DFT results

Crystal; Symmetry; Functional; net magnetization [μ_B/atom]
Sc7SiS5; Cmcm, no. 63; r2SCAN meta-GGA; 0.0